crystal  space group  functional  remark  formation energy [eV/atom]  measured
Hg1 Mg2 O4 Zn1  #38  GGA-PBEsol  doubtful: it includes the strain energy of another functional's geometry  -1.8  -
PdNi2Sn  Fm-3m  SCAN  doubtful: it includes the strain energy of another functional's geometry  -0.2  -
Cd7 Pd3  #229  GGA-PBEsol  -  -0.2  -
MgSiO3  Cm  GGA-PBEsol  -  -2.6  MgSiO3 (orthoenstatite, Pbca): formation enthalpy = -1546 kJ/mol (298 K)
NiRuCl6  C2  DFT-LDA  doubtful: it includes the strain energy of another functional's geometry  -0.8  -
ordered In0.5Al0.5N  #156  PET-OMAD-S (machine-learned potential)  -  -0.6  -
Li2ClI  Amm2  revPBE  doubtful: it includes the strain energy of another functional's geometry  -1.4  -
Ag2 Al1 Ga1 Te4  #82  GGA-PBE  -  -0.3  -